Mg2NiCd2Zn (F222), +2% uniaxial strain parallel to [100]
functional: PET-OMat-S (machine-learned potential)
energy relative to the unstrained cell: 1.462 meV/atom
uniaxial stress, positive in tension: 1.253 GPa